DFT results

With optB88-vdW//rev-vdW-DF2, we obtain for CHCHC(CC)CHCHCC* + O* -> CCHC(CC)CHCHCC* + OH* on Ru (0001) (remark: not checked against measurements) a ΔE_rxn (species adsorbed separately) of 0.40 eV.
With rev-vdW-DF2, we obtain for the elementary step Mo(C2H5)* + * → Mo* + C2H5* on Mo(110) (remark: this method puts whole depositions too far uphill) a ΔE_rxn (species adsorbed separately) of -0.36 eV.